Calculated properties

| crystal | symmetry | case | theory | lattice constant a [Å] | lattice constant c [Å] | density [g/cm³] | mean distance to the nearest neighbour [Å] | shortest distance from Zr to its first shell of neighbours [Å] | longest distance from Zr to its first shell of neighbours [Å] |
|---|---|---|---|---|---|---|---|---|---|
| ZrHfSr2O6 | #123 | under an applied pressure of 6 GPa | PBEsol | 4.070 | 8.141 | 6.662 | 2.198 | 2.035 | 2.048 |